Computed values

DFT-HSE06 gives the neutral H_i defect in rhombohedral Pt2NiCuAl2 (space group R3m, rhombohedral) (24-atom simulation cell) an electronic density of states near the Fermi level (within about 0.4 eV) of 0.305 states/eV per atom.
DFT-HSE06 predicts that the neutral Sc_i defect in cubic Ba2ScIrO6 (space group Fm-3m, cubic) (30-atom simulation cell) has an electronic density of states near the Fermi level (within about 0.4 eV) of 0.037 states/eV per atom, an electron spin polarization in an energy window around EF of -75.71 %, a total magnetic moment per cell of 3 μB and a largest single-site spin moment (m_max) of 0.982 μB.
optPBE-vdW gives the Cd_Al defect (next to 6 Al and 6 W) in hexagonal Ti2W2AlC3 (space group P-6m2, hexagonal) (with 25% cadmium) an electronic density of states near the Fermi level (within about 0.4 eV) of 0.478 states/eV per atom.
DFT-r2SCAN gives the (001) surface of Ta2Cr (space group I4/mmm) (14.5 Å film) a nearest-neighbor distance averaged over all atoms of 2.641 angstrom, a distance between the top and bottom atomic planes of the slab of 12.57 angstrom and a smallest interatomic separation of 2.592 angstrom.
HISS gives trigonal Nb2WMoC4 (space group P3m1, trigonal) an electronic density of states near the Fermi level (within about 0.2 eV) of 0.346 states/eV per atom.
DFT-PBEsol gives the rhombohedral Ag3Al4 (11-20) surface (space group R-3m, rhombohedral) (7.4 Å thick layer) an electron work function of 4.29 eV.
DFT-r2SCAN gives Pb2Sb2O4ICl (space group Amm2) an average volume per atom of 20.9 Å³/atom.
AM05 gives the S_O defect (site 2 of 8) in monoclinic Ga3AlSiO8 (space group Cm, monoclinic) (1 out of 16) (remark: doubtful: it includes the strain energy of another functional's geometry) a substitution energy of 4.34 eV.
DFT-r2SCAN gives the neutral v_Cu defect in tetragonal V2PdCu (space group P4/mmm, tetragonal) (32-atom simulation cell) an average displacement of first-nearest-neighbor atoms away from the defect site of -0.023 angstrom and a maximum displacement of a host atom from its unrelaxed position of 0.071 angstrom.
DFT-HSE06 gives tetragonal VZn2Ga (space group P4/mmm, tetragonal) an electronic density of states near the Fermi level (within about 0.4 eV) of 0.233 states/eV per atom, an arithmetic mean of the Voigt and Reuss shear moduli of 81.50 GPa, an aggregate Young's modulus Y (VRH) of 201.7 GPa, an elastic modulus C11 of 232.6 GPa, an elastic modulus C12 of 84.62 GPa and an elastic modulus C13 of 72.51 GPa.
DFT-HSE06 predicts that orthorhombic Au4Ag3Bi (space group Pmma, orthorhombic) (remark: doubtful) has an electronic density of states near the Fermi level (within about 0.4 eV) of 0.233 states/eV per atom.
PET-MAD-S 1.6 (machine-learned potential) gives In3Al2P4As (space group Imm2) a Debye temperature derived from elastic moduli of 335.5 K.
DFT-r2SCAN gives the orthorhombic CsBeBr3 (010) surface (space group Cmc2_1, orthorhombic) (14.2 Å thick layer) (remark: doubtful: the cells may differ in a second way, such as a distortion that only some of them made, so their differences needn't come from the stated change) a computed smallest valence-to-conduction band gap at the same k-point of 5.402 eV.
DFT-r2SCAN predicts that tetragonal LaV2Si2C (space group P4/mmm, tetragonal) has a cell length a of 4.073 angstrom and a c of 5.587 angstrom.
DFT-HSE06 gives the rhombohedral RuCoNi2 (10-10) surface (space group R-3m, rhombohedral) (5.9 Å thick layer) an electronic density of states near the Fermi level (within about 0.2 eV) of 0.263 states/eV per atom, an electron spin polarization in an energy window around EF of -19.67 % and a largest single-site spin moment (m_max) of 2.245 μB.
DFT-HSE06 gives the neutral As_S defect (site 2 of 2) in rhombohedral La8As3PS4 (space group R-3m, rhombohedral) (32-atom host supercell, chemical potentials taken from the elemental phases) (remark: doubtful: it includes the strain energy of another functional's geometry) an energy of formation of 1.04 eV.
DFT-PBEsol predicts that vanadium at the Nb position in triclinic Cu3Nb2O8 (space group P-1, triclinic) (1 out of 4) (remark: not the ground state) has a substitution energy of 1.21 eV.
MACE-MPA-0+D3(BJ) (machine-learned potential) gives monoclinic SnZrBr6 (space group C2/m, monoclinic) a formation energy from the elements of -1.44 eV per atom.
MGGAC gives the rhombohedral IrPt (10-11) surface (space group R-3m, rhombohedral) (4.7 Å thick layer) an electron work function of 5.50 eV.
optB88-vdW predicts that Ni2Se3 (space group R-3) has a computed band-gap energy of 0.00 eV.
DFT-HSE06 gives the O_F defect in cubic CaTiF6 (space group Fm-3m, cubic) (1 out of 24) (remark: doubtful) a computed widest band gap in the vicinity of the Fermi level of 2.841 eV.
DFT-r2SCAN gives the neutral V_Ga defect (site 3 of 3) in tetragonal Y2PdAu3Ga4 (space group P-4m2, tetragonal) (30-atom host supercell, chemical potentials taken from the elemental phases) an energy of formation of 1.42 eV.
PET-OMAD-S (machine-learned potential) predicts that the Tl_In defect in tetragonal Mg4Ag3In (space group P4/mmm, tetragonal) (1 out of 4) has a substitution energy of 0.18 eV.
DFT-HSE06 gives CaPd2Au4 (space group I4/mmm) an elastic modulus C33 of 189.6 GPa, an elastic modulus C44 of 24.04 GPa, a Poisson's ratio (Hill) of 0.376, a vL (polycrystal) of 3.441 km/s, a vt (polycrystal) of 1.532 km/s and a Debye temperature derived from elastic moduli of 193.9 K.